Computed values

We ran r²SCAN on r²SCAN+rVV10 geometries on a surface Ge atom (bonded to 3 Ge, and to C of the adsorbate; 0.5 Å below the adsorbate-free surface's top heavy atom) beside intact adsorbed acetylacetone (enol) on clean Ge(100)-p(2×2) surface with asymmetric dimers (adsorbed at an areal density of 0.78/nm²) and found that its Bader atomic charge q(Ge) in the electronic ground state is 0.32 e and its Bader charge on core-ionised Ge, counting the hole's positive charge is -0.02 e.
When a surface Ge atom (bonded to 2 H and 2 Ge; 0.1 Å above the adsorbate-free surface's top heavy atom) beside reacted H2O2 (split into 2 × OH (on Si)) on H/Si0.5Ge0.5(100)-(2×1) with two H per dimer, one on each atom (adsorbed at an areal density of 0.82/nm²) is calculated with r²SCAN on r²SCAN+rVV10 geometries (remark: one random arrangement of the alloy; other products may be lower), the Bader atomic charge q(Ge) in the electronic ground state is 0.57 e and the Bader charge on core-ionised Ge, counting the hole's positive charge is 0.39 e.
When F on O's site in α-quartz GeO2 [P3121] (charge +1) is calculated with r²SCAN, the Bader charge on a single Ge atom at 3.5 Å from the defect centre is 2.53 e, the 2-atom average of the O net atomic charge (Bader) at 3.6 Å from the defect center is -1.26 e and the Bader charge on a single Ge atom at 3.6 Å from the defect centre is 2.52 e.